Simulation summary

Task: estimate the RPBE//rev-vdW-DF2 result for HCOOH* → HCOO* + H* on Rh(211) precovered with 5.6 Cl/nm² (1.07 nm² cell).
Answer: reverse activation barrier from the separately adsorbed products 0.56 eV and energy of the transition state less that on the clean surface, both relative to the gas 0.84 eV

Task: estimate the optB88-vdW//rev-vdW-DF2 result for CH₃OH* + Cl* → CH₃O* + HCl* on Mo(110) (5.3 Cl/nm² precoverage) (1.12 nm² cell) (remark: the same calculation in rev-vdW-DF2 missed its lab check on clean surfaces' barriers; an adsorbed state may be short-lived; the layer rearranges into a higher form than its reference, and a lower one may exist).
Answer: reverse activation barrier from the separately adsorbed products 0.20 eV

Task: estimate the r²SCAN+rVV10//rev-vdW-DF2 result for the reaction Si₃H₈* + F* → SiH₃SiH₂SiH₂* + HF* on Si-terminated tetragonal WSi₂(112) precovered with 14.5 F per nm² (1.24 nm² cell) (remark: the same calculation in rev-vdW-DF2 missed its lab check on clean surfaces' barriers; the surface itself rearranges; the layer rearranges into a lower form than its reference; the layer rearranges into a higher form than its reference, and a lower one may exist; the layer has a lower arrangement that the search missed; may include a further rebuilding of the surface).
Answer: reverse activation barrier from the separately adsorbed products 1.84 eV

Task: estimate the RPBE//rev-vdW-DF2 result for SiH₂Cl₂* → SiH₂Cl* + Cl* on the Ni-terminated δ-Ni₂Si(100) surface (b < a < c setting) with 13.4 Si/nm² preadsorbed (1.05 nm² cell) (remark: the surface itself rearranges).
Answer: reverse activation barrier from the separately adsorbed products 1.76 eV and energy of the transition state relative to the gas-phase reactant 0.69 eV

Task: estimate the optB88-vdW//rev-vdW-DF2 result for the reaction CoCl2* + Si* → CoCl* + SiCl* on Co/Si-terminated CoSi(100) precovered with 13.7 Si per nm² (1.17 nm² cell) (remark: the same calculation in rev-vdW-DF2 missed its lab check on clean surfaces' barriers; the surface itself rearranges; the layer rearranges into a higher form than its reference, and a lower one may exist; the barrier may be too high, as the path starts above the reactants' lowest state; a lower path, on which other bonds change too, may exist; the path may rise further; the barrier may be too low, as DFT didn't follow the whole path; only an estimate, as no saddle converged).
Answer: reverse activation barrier from the separately adsorbed products 1.91 eV

Q: What does RPBE//rev-vdW-DF2 give for the reaction Si2H6* → SiH3SiH2* + H* on Ru(0001) precovered with 5.9 Cl per nm² (1.02 nm² cell) (remark: an adsorbate has partly split)?
A: The reverse activation barrier from the separately adsorbed products is 0.57 eV.

Q: What does rev-vdW-DF2 give for the reaction SiH3CH3* → CH3* + SiH3* on Ru/Si-terminated CsCl-type RuSi(110) precovered with 7.2 Cl per nm² (0.97 nm² cell) (remark: this method missed its lab check on clean surfaces' barriers; the surface itself rearranges; the layer rearranges into a higher form than its reference, and a lower one may exist; the barrier may be too high, as the path starts above the reactants' lowest state)?
A: The reverse activation barrier from the separately adsorbed products is 0.89 eV.

Q: What does r²SCAN+rVV10//rev-vdW-DF2 give for the reaction NH* → H* + N* on Al/Ni-terminated NiAl(110) precovered with 7.5 Al(CH3) per nm² (0.94 nm² cell) (remark: the same calculation in rev-vdW-DF2 missed its lab check on clean surfaces' barriers; the barrier may be too high, as the path starts above the reactants' lowest state; the surface itself rearranges; the layer rearranges into a higher form than its reference, and a lower one may exist)?
A: The reverse activation barrier from the separately adsorbed products is 2.26 eV and the energy of the transition state less that on the clean surface, both relative to the gas is 1.88 eV.

Task: estimate the RPBE//rev-vdW-DF2 result for the dissociation of adsorbed Si₃H₈ into adsorbed SiH₃SiH₂ and SiH₃ on the Si-terminated Mo₃Si(110) surface precovered with 8.9 silicon atoms per nm² (1.35 nm² cell).
Answer: reverse activation barrier from the separately adsorbed products 2.10 eV and energy of the transition state relative to the gas-phase reactant 1.20 eV